Computed values

Crystal	Space group	Method	Crystallographic density D_x [g/cm3]	Average nearest-neighbor distance [Å]	Cell parameter a [Å]	c [Å]	Average distance from the Zn site to its 10 nearest neighbors [Å]
tetragonal Ir4Zn5 intermetallic	I4/mmm, no. 139	r²SCAN	14.46	2.605	9.506	2.784	2.655